DFT results

TaNb2Mn3 (P4/mmm), (110) slab, slab thickness = 4.3 Å by AM05 -> net magnetic moment 0.6 μB per atom
Pd2Au2Cu (C2/m), (110) slab, slab thickness = 10.6 Å by EAM (force field) -> surface energy 1.5 J/m²
PdGeSe4 (P-1), Sb on the Ge site (Sb(Ge)), 1/6 substitution by r2SCAN+D3(BJ) -> density of states within about 0.4 eV of the Fermi level 0.312 states/eV per atom
HfZrCr4 (F-43m) by DFT (r2SCAN) -> lattice constant a 7.082 Å
Pt8PdCu2 (C2/m), (001) slab, slab thickness = 11.8 Å by HISS -> density of states within about 0.2 eV of the Fermi level 0.575 states/eV per atom
NiV2O6 (C2/c), (001) surface, 5.3 Å film by r2SCAN+rVV10 -> largest spin moment on one atom 1.644 μB
Cs2SeO3 (P-3m1) by r2SCAN+D3(BJ) (remark: doubtful: it includes the strain energy of another functional's geometry) -> formation energy -1.6 eV per atom
Al5GaP2As4 (C2) by DFT (PBEsol) -> bulk modulus 93 GPa
Cu2Al3 (P-3m1) by DFT (r2SCAN) -> density of states within about 0.4 eV of the Fermi level 0.226 states/eV per atom
V6AlSn (Pm-3) by r2SCAN+SOC (remark: doubtful: the average over energy may be far from the value at the Fermi level itself, and can even change the other way) -> density of states within about 0.4 eV of the Fermi level 1.363 states/eV per atom
Mg2LaSnGe (I4mm), (100) slab, slab thickness = 13.2 Å by MS-PBEl -> work function 3.6 eV
InGa3Al2P6 (Pmm2), Zn on the Al site (Zn(Al)) (site 1 of 2), 1/4 substitution by DFT (r2SCAN) -> lattice constant a 3.890 Å, lattice constant b 3.891 Å, lattice constant c 16.72 Å, mean distance from the doped site to its 4 nearest neighbours 2.361 Å, change in volume per atom -0.334 %